Simulation summary

HSE06 predicts that a C atom (bonded to 3 Si at 1.85 to 1.94 Å and 1 Sb at 2.09 Å; bonded to the added Sb; 1.4 Å into the 4H-SiC from the interface at the Si face (0001) of 4H-SiC) at a Si dangling bond (backed by three C) with Sb in place of the Si (charge +1; spin moment 1 μB; 0.5 Å into the 4H-SiC from the interface at the Si face (0001) of 4H-SiC) in a stack of SiO2/4H-SiC (polar faces) (remark: one small model of the interface) has a ground-state intrinsic atomic orbital (IAO) charge on the carbon atom of -1.01 e.